According to SG4, Hf$_3$ZrTi$_4$Ge$_4$ (space group Amm2, #38) (remark: doubtful: it includes the strain energy of another functional's geometry) has a ΔH$_f$ of -0.78 eV/atom.

At the LDA level, the (11-20) surface of Zr3Ta2AlC2 (space group P3m1) (7.9 Å film) shows a work function φ of 3.09 eV.

At the PBEsol level, Ba$_2$CaB$_2$Se$_2$S$_4$ (space group P$\bar{1}$, #2) shows a ΔH$_f$ of -1.32 eV/atom.

At the rSCAN level, rhombohedral double perovskite Ba$_2$BiSbO$_6$ (remark: doubtful: it includes the strain energy of another functional's geometry) shows an energy of mixing ΔE$_{mix}$ (reference states: BaBiO$_3$ and BaSbO$_3$, both in space group R$\bar{3}$) of -146.2 meV/atom.

At the PET-OMat-S (machine-learned potential) level, Co$_{Pt}$ in YPt$_2$B (space group P3$_2$12, #153) (1 of 18 replaced) shows a substitution energy of 1.36 eV.

At the HSE06 level, YRu$_2$CP (space group Cmcm, #63) shows a calculated band gap E$_g$ of 0.00 eV.

According to PBEsol, a (100)-oriented slab of YTe$_2$ (roughly 11 Å in thickness, outermost Te sites occupied by Se) has a calculated band gap E$_g$ of 0.00 eV.

At the LAK level, the (110) surface of LiAlTe2 (space group I-42d) (6.7 Å film) (remark: doubtful: it includes the strain energy of another functional's geometry) shows a γ$_{surf}$ of 0.43 J/m^2.

At the PBEsol level, the (110) surface of AgAu3Sn (space group C2/c) (9.1 Å film) shows a mean density of states in a window of roughly ±0.2 eV centred on E$_F$ of 0.263 states/eV per atom.

At the HSE06 level, the (101) surface of Mn2Al (space group I4/mmm) (10.5 Å film) (remark: doubtful) shows a work function φ of 3.78 eV.

According to PBEsol, a neutral Te interstitial in La8GeTe4S3 (space group R-3m) (32-atom cell) has a mean density of states in a window of roughly ±0.4 eV centred on E$_F$ of 0.437 states/eV per atom.

According to MS-PBEl, the (010) facet of TiWB$_2$ (space group Pmc2$_1$, #26) (film thickness 13.4 Å) has a mean density of states in a window of roughly ±0.2 eV centred on E$_F$ of 0.364 states/eV per atom.

At the optPBE-vdW level, H$_{i}^{×}$ in Ti$_2$RuAl$_3$ (space group P6$_3$/mmc, #194) (36-atom cell, chemical potentials of the pure elements) (remark: doubtful: it includes the strain energy of another functional's geometry) shows a formation energy E$_f$ of -0.02 eV.

According to PET-OMat-S (machine-learned potential), I$_{Te}$ (next to 2 Hg and 2 Mg) in Mg$_2$Cd$_2$HgTe$_5$ (space group Cm, #8) (1 of 15 replaced) has a substitution energy of -0.08 eV.

At the evGW@r2SCAN level, argyrodite Li$_6$PO$_5$Cl shows a calculated widest band gap in the vicinity of the Fermi level of 9.440 eV and a calculated energy gap between occupied and unoccupied states of 9.440 eV.

At the r2SCAN level, Pd$_{Pt}$ in ScPtGe (space group Pnma, #62) (1 of 8 replaced) shows an a of 6.626 Å, a b lattice parameter of 4.222 Å, a unit cell dimension c of 7.441 Å, a mean dopant–neighbour distance over the 10 closest atoms of 2.823 Å and a volumetric strain based on volume per atom of -0.066 %.